r2SCAN meta-GGA predicts that the Y-Fe-Co-Ni compound Y2Fe6Co9Ni2 in R-3m has an E_form of -0.08 eV/atom. r2SCAN meta-GGA gives MgCdF4 in I41/a a net spin moment of 0.00 μ_B/atom. In the lab, BaY2Se4 (CaFe2O4 type, Pnma) shows a density of 5.17 g/cm³ (X-ray). HSEsol gives BaY2Se4 in C2/m a theoretical minimum direct band gap of 2.49 eV, a ρ of 4.71 g/cm3 and a signed distance to the hull of all other phases (positive above) of 45 meV per atom. DFT (PBE) predicts that Zn(NH2)2 in I-42d has a theoretical electronic band gap of 2.32 eV. Measurements on FeOF (rutile, P42/mnm) find a density of 4.56 g/cm³ (X-ray density, X-ray cell). r2SCAN+U gives FeOF in Pmn2_1 a ρ of 4.55 g/cm3. In the lab, Sb2Te3 (R-3m) shows a cohesive energy of 2.53 eV per atom (heats of formation). In the lab, Sb2Te3 (tetradymite, R-3m) shows a density of 6.44 g/cm³. r2SCAN+rVV10 gives Sb2Te3 in I-43d a ρ of 5.11 g/cm3, a signed distance to the hull of all other phases (positive above) of 169 meV per atom and an atomisation energy per atom of 2.58 eV/atom. r2SCAN+rVV10 gives CsKCl2 in I41/amd an E_form of -2.27 eV/atom. DFT (PBE) gives copper nickel fluoride (CuNiF7) in P-1 a theoretical electronic band gap of 0.00 eV. r2SCAN+rVV10 gives ordered Na0.5Li0.5FeTe2 in I-42m a theoretical electronic band gap of 0.49 eV. In the lab, MnBr2 (trigonal, P-3m1) shows an ordered moment of 5 μB (for Mn, 1.35 K). r2SCAN+rVV10 predicts that MnBr2 in P2/m has a largest atom-resolved magnetic moment of 4.47 μ_B, a saturation magnetisation μ_0M_s of 0.38 T and an E(lowest non-FM order) − E(FM) of -41 meV per magnetic atom. r2SCAN+rVV10 gives ordered Cd0.5Zn0.5Cl2 in C2/m a ρ of 3.88 g/cm3, a signed distance to the hull of all other phases (positive above) of 17 meV per atom and an atomisation energy per atom of 2.79 eV/atom. r2SCAN meta-GGA gives Mn2Co5Sb in P4/mmm a largest atom-resolved magnetic moment of 3.60 μ_B, a saturation magnetisation μ_0M_s of 1.80 T, a magnitude of the spin polarisation P at the Fermi energy of 4 % and an E(lowest non-FM order) − E(FM) of 155 meV per magnetic atom. r2SCAN meta-GGA predicts that the Zr-Mo-Pd compound ZrMoPd6 in P4/mmm has a net spin moment of 0.00 μ_B/atom. r2SCAN+D4 predicts that HfONH in Pnma has an E_form of -2.08 eV/atom. r2SCAN meta-GGA gives manganese chromium sulfide (MnCrS2) in Pmma a maximum spin polarization of the current over all directions of 0.0 %, a maximum altermagnetic spin splitting of 0.00 eV, an avg. altermagnetic splitting ΔE_avg of 0.000 eV and a stabilization energy of the best altermagnetic state over the best non-altermagnetic state of -35.4 meV per magnetic atom. r2SCAN+U predicts that LuCu3Fe4O12 in Im-3 has an E_form of -1.59 eV/atom. r2SCAN meta-GGA predicts that NiAs-type VTe has a theoretical electronic band gap of 0.59 eV. r2SCAN meta-GGA predicts that lithium tin sulfide (Li4SnS4) in I4_1 has a volume of 20.5 Å³/atom. r2SCAN meta-GGA gives cubic perovskite KBiO3 an E_form of -1.22 eV/atom. r2SCAN meta-GGA predicts that terbium iron silicide (Tb2FeSi2) in C2/m (remark: 4f moments left out) has a net spin moment of 0.00 μ_B/atom. In the lab, Rb2Te (phase not stated) shows a band gap of 3.3 eV. r2SCAN meta-GGA predicts that rubidium telluride (Rb2Te) in Pbcm has a theoretical electronic band gap of 2.13 eV. DFT (PBE) predicts that chromium cobalt boride (CrCoB2) in Pnma has a modulus of rigidity of 125 GPa and a Young's modulus of elasticity of 320 GPa. HSE06 hybrid DFT gives lead thorium oxide (Pb2ThO4) in I4/mmm a theoretical electronic band gap of 2.71 eV. r2SCAN+rVV10 gives Cs2CrOF3 in P21/m a largest atom-resolved magnetic moment of 2.35 μ_B, a saturation magnetisation μ_0M_s of 0.00 T and an E(lowest non-FM order) − E(FM) of -38 meV per magnetic atom.